CsCl-type AlRh by LDA -> atomic volume 12.9 Å^3/atom